First-principles data

Crystal  Symmetry  Method  Result
Ag3Bi4O12  Im-3, cubic  r2SCAN  elastic constant (C11) 217 GPa; elastic constant (C12) 86.9 GPa; elastic constant (C44) 42.8 GPa
RbYMnWO6  P21, monoclinic  r²SCAN+U  field gradient Vzz (Rb) -4.00 ×10²¹ V/m²; field gradient's asymmetry (Rb) 0.68; quadrupole coupling size (Rb) 12.9 MHz; highest NQR line (Rb) 6.93 MHz; field gradient Vzz (Y) 5.45 ×10²¹ V/m²; field gradient's asymmetry (Y) 0.90
Sr7Y6F31  R3  r²SCAN shifted to the HSE06 gap  refractive index at 589 nm (across c) 1.85; refractive index at 589 nm (along c) 1.61
ScCu3Si2  Immm, orthorhombic  r2SCAN  volume 14 Å³ per atom
Cu2Sb2S5  C2/m, monoclinic  r²SCAN+rVV10  colour CIELAB (L*) 63; colour CIELAB (a*) 0.00; colour CIELAB (b*) -6; colour CIELAB (C*) 6
NiPt  Pmmm, orthorhombic  r2SCAN  volume 13 Å³ per atom
Sc4Ir2ZnGa  R-3m  r2SCAN  states at Fermi level with spin-orbit coupling 0.45 per eV per atom
URh3B  Pm-3m, cubic  r2SCAN  site moments (U) 2.08 μB; site moments (Rh) -0.06 μB
Ag2MgSiS4  I-42m, tetragonal  r2SCAN  mean Bader charge (Ag) 0.43 e; mean Bader charge (Mg) 1.68 e; mean Bader charge (Si) 2.68 e; mean Bader charge (S) -1.31 e
Sc2ZrAg  P4/mmm, tetragonal  r2SCAN  quadrupole coupling size (Zr) 4.77 MHz; highest NQR line (Zr) 1.43 MHz; field gradient Vzz (Ag) -4.82 ×10²¹ V/m²; field gradient's asymmetry (Ag) 0.00
Mg5Cu  C2/m  r2SCAN  states at the Fermi level 0.34 per eV per atom
Ce2MgGe2  P4/mbm, tetragonal  r2SCAN  net moment 0.0 μB per atom